r2SCAN run on Pr3Ni13B2 (P6/mmm) (remark: 4f moments left out; the magnetic order is undecided) finished: net moment = 0.00 μB/atom
the study of doping limits (r2SCAN, against HSE06's band edges) run on Ba2O5S (P21/c) finished: p-type doping limit above the valence-band top = 0.54 eV
r2SCAN+rVV10 run on HgRb2Se2 (Pbam) finished: net moment = 0.00 μB/atom
r2SCAN run on Pt7Ag3 (Amm2) finished: density = 17.81 g/cm³, energy above competing phases = 73 meV/atom, cohesive energy = 4.81 eV/atom, states at Fermi level = 0.98 per eV per atom
r2SCAN run on CaLu2O4 (Pnma) finished: energy of formation = -3.63 eV/atom
the Hubbard-I limit (on PBEsol, with multiplets scaled as the lanthanides' are) run on Al4CoAm2Ge2 (I4/mmm) finished: f ion's valence in the Hubbard-I limit = 3, energy to bring an electron from the filled bands into the f shell, in the Hubbard-I limit = 1.6 eV
r2SCAN run on BiKO2 (C2/c) finished: bulk modulus = 33 GPa
HSE06 run on ZnHgMg2S4 (I-42m) finished: computed least direct gap = 2.79 eV
r2SCAN run on CdRbGeAs2 (P-1) finished: electronic permittivity by r2SCAN = 8.51
r2SCAN run on TaNbC2 (R-3m), dilute Bi solute finished: heat of solution of Bi = 6.21 eV, heat of solution of Bi at saturation = 6.21 eV, change of volume by one atom of Bi = 9.9 Å³
HSE06, as a correction to r2SCAN+rVV10 run on GaZnAsS (120) (Pca21), against: water finished: ionisation energy by HSE06 = 5.84 eV, electron affinity by HSE06 = 3.35 eV
HSE06 run on Ca2Ga2O5 (Ima2) finished: volume = 12.1 Å³/atom
r2SCAN run on YBaF5 (C2/c) finished: bulk modulus = 78 GPa
r2SCAN run on NbP2 (C2/m) finished: energy of formation = -0.77 eV/atom
r2SCAN run on V5C2 (C2/c), sulfur interstitial defect finished: volume that one added S atom takes up = 14.3 Å³, change of the cell's net moment with one S atom added = 0.00 μB
r2SCAN+rVV10 run on RbZnAuS2 (Cmme) finished: bulk modulus = 30 GPa
derived from HSE06, and from the study of doping limits (r2SCAN+rVV10, against HSE06's band edges) run on Ge3TeSe2 (P3m1) finished: span between the two doping limits = 0.61 eV
r2SCAN+U run on Ti4MnNiZnMgO12 (P1) finished: shear modulus = 80 GPa, Young's modulus = 209 GPa
r2SCAN+rVV10 run on ZnHo2Sb4 (P-4m2) finished: density = 8.17 g/cm³, energy above competing phases = 30 meV/atom, states at Fermi level = 0.30 per eV per atom
r2SCAN run on Zn10Rh18CoB8 (P4/mbm) finished: density = 9.85 g/cm³, energy above competing phases = 24 meV/atom, cohesive energy = 4.95 eV/atom, states at Fermi level = 0.31 per eV per atom
r2SCAN run on Ga2Nb5Sb (111) (I4/mcm) finished: surface energy = 2.22 J/m2
HSE06 run on MgY6Si2S14 (P3) finished: computed band gap = 3.10 eV; vs expt.: MgY6Si2S14 (hexagonal, P63): band gap 2.26 eV
HSE06 run on Ba3Ge4Ta6O26 (P-62m) finished: computed band gap = 4.56 eV
r2SCAN run on SnCd2Gd (113) (P4/mmm) finished: surface energy = 0.83 J/m2